{"compound": "the gas-phase dissociative ionization e⁻ + Nb(NtBu)(OH)2 → Nb(OH)2⁺ + NtBu + 2 e⁻", "method": "PBE0-D3(BJ)//ωB97X-D3(BJ)", "remark": "not checked against measurements", "reaction threshold energy from thermochemistry at 0 K [eV]": 12.09}